Computed values

| formula | space group | system | lab value | theory | remark | surface energy [J/m2] |
|---|---|---|---|---|---|---|
| hcp Cu(0001) surface | P63/mmc, hexagonal | slab thickness = 12.3 Å | Cu (Fm-3m): mean surface energy = 1.72 J/m² (solid at melting point) | r²SCAN | doubtful: it includes the strain energy of another functional's geometry | 1.51 |
| PtHgPb4 | I422 | (100) surface, 15.1 Å film | - | r²SCAN | doubtful: it includes the strain energy of another functional's geometry | 0.35 |
| WMo | P4/mmm | (110) surface, 6.7 Å film | - | PET-OMAD-S (machine-learned potential) | - | 3.31 |
| FeCuSe2(11-20) surface | P3m1, trigonal | slab thickness = 5.9 Å | - | GGA-PBEsol | doubtful: it includes the strain energy of another functional's geometry | 0.19 |
| LuLi2Cl5(1 0 0) surface | I4/m, tetragonal | slab thickness = 4.0 Å | - | RPBE | doubtful: it includes the strain energy of another functional's geometry | 0.40 |
| CdZnO2 | R3m | (11-20) surface, 5.1 Å film | - | CHGNet 0.3.0 (machine-learned potential) | - | 0.54 |
| hcp La(10-10) surface | - | slab thickness = 9.5 Å | - | GGA-PBE | doubtful: it includes the strain energy of another functional's geometry | 0.74 |
| orthorhombic PtSi(0 0 1) surface | - | slab thickness = 11.8 Å | - | GGA-PBEsol | - | 1.72 |
| RuTiO4(0 1 0) surface | Cmmm, orthorhombic | slab thickness = 13.2 Å | - | r²SCAN | - | 0.68 |
| TaScO4(0 1 0) surface | P-1, triclinic | slab thickness = 5.1 Å | - | GGA-PBEsol | - | 1.90 |
| GaAl2P2As | Imm2 | (010) surface, 9.8 Å film | - | GGA-PBEsol | - | 0.90 |
| Al2Ba3Si2(0 1 0) surface | Immm, orthorhombic | slab thickness = 12.8 Å | - | PET-OMAD-S (machine-learned potential) | - | 0.64 |
| TiHfO4(1 0 0) surface | Pmn21, orthorhombic | slab thickness = 7.8 Å | - | GGA-PBEsol | doubtful: it includes the strain energy of another functional's geometry | 0.54 |
| Ru2GeSi(0 0 1) surface | P21, monoclinic | slab thickness = 9.5 Å | - | optB86b-vdW | doubtful: it includes the strain energy of another functional's geometry | 2.43 |
| CdSbS2Br(0 1 0) surface | C2/m, monoclinic | slab thickness = 7.8 Å | - | GGA-PBEsol | - | 0.30 |
| bcc Fe | Im-3m | (001) surface, 4.3 Å film | Fe (Im-3m): mean surface energy = 1.95 J/m² (in ultra high vacuum or helium) | GGA-PBEsol | - | 2.92 |